DFT results

We ran transition-state theory on rev-vdW-DF2//r2SCAN+rVV10 (no better than guessing on published processes) on the initial uptake of tetrakis(tert-butoxo)hafnium with no inhibitor on (2×2) O adlayer at 0.25 ML in the hcp hollows of Ru(0001), against amorphous HfO2 with an OH density of 6.7 nm⁻² (precursor partial pressure 10 Pa) (remark: this method missed its lab check on sticking probabilities; first steps on ideal surfaces, not a film's selectivity; one patch of a glass that a learned potential made; the limits are for a further step that takes 1 s or no time; this approach missed its lab check on selectivity; uptake on O-covered Ru may be too high) and found that its lower bound of the common logarithm of the ratio of the uptake rate on O-covered Ru to that on HfO2 at 350 °C is -2.2 and its upper bound on log10[r(O/Ru)/r(HfO2)] at 350 °C is -0.6.